First-principles data

amorphous SiO$_2$ with 4.1×10¹⁴ OH/cm², reaction [C2H3O2]* + CoCp(CO)2 → [C2H3O2]Co(C5H5)(CO)* + CO (CoCp(CO)2 = dicarbonyl(cyclopentadienyl)cobalt) at a full inhibitor layer of acetic acid (bound by AcOH + OH* → C2H3O2* + H2O; 3.4 per nm²), 1.45 nm² of surface per supercell by r2SCAN+rVV10 (remark: an unconfirmed saddle; one patch of a glass that a learned potential made; the slab has a lower form) -> length of the reacting Co–O bond in the transition-state structure 1.98 angstrom, length of the reacting Co–C bond in the transition-state structure 2.41 angstrom